{"formula": "orthorhombic MoCoNi", "sg": "Pnma, #62", "xc": "GGA-PBEsol", "heat of formation [eV per atom]": 0.0}